* 2H-phase MoS2 (P63/mmc) with 4.17% Os-for-Mo substitution (dopant concentration 7.7×10²⁰ cm⁻³), bulk, supercell with neutral dopants, fixed undoped r2SCAN+rVV10 lattice, Wyckoff site symmetry mm2, spin-orbit coupling omitted: r²SCAN on r²SCAN+rVV10 geometries (remark: not checked against measurements) energy of the conduction valley at K relative to the band edge in the undoped host 0.064 eV, doping-induced change in the separation of the K conduction valley from the CB minimum 0.006 eV